When Na6S5O (P31m) is calculated with RPBE, the harmonic mean of the directional hole effective masses is 2.374 m_e.

When ordered Ba$_{0.5}$Sr$_{0.5}$TiO$_3$ (P4/mmm) (+2.4% isotropic strain within the (100) plane) is calculated with PBE (remark: doubtful), the harmonic mean of the directional hole effective masses is 1.211 m_e.

We ran PBEsol+U on TaNbO5 (P2/m) and found that its harmonic mean of the directional hole effective masses is 1.702 m_e.

We ran r2SCAN on β-tritin tetranitride (remark: doubtful: the gap is so narrow that the bands may be inverted) and found that its harmonic mean of the directional hole effective masses is 2.644 m_e.

When the barium palladium fluoride BaPdF$_4$ (I4/mcm) is calculated with PBE (remark: doubtful), the harmonic mean of the directional hole effective masses is 5.233 m_e.

When the scandium yttrium indium oxide Sc$_2$Y$_3$In$_3$O$_{12}$ (R3) is calculated with PBEsol (remark: doubtful), the harmonic mean of the directional hole effective masses is 2.872 m_e.

When lanthanum dititanate pyrochlore (+3% isotropic strain within the (001) plane) is calculated with PBE, the harmonic mean of the directional hole effective masses is 0.660 m_e, the energy relative to the unstrained structure is 20.27 meV/atom and the mean biaxial stress (tension positive) is 8.216 GPa.

We ran r2SCAN on ordered Mg$_{0.5}$Zn$_{0.5}$O (Cm) ((100) in-plane biaxial strain of +2%, no out-of-plane cell relaxation) and found that its harmonic mean of the directional hole effective masses is 1.165 m_e, its energy relative to the unstrained structure is 9.145 meV/atom and its mean biaxial stress (tension positive) is 5.923 GPa.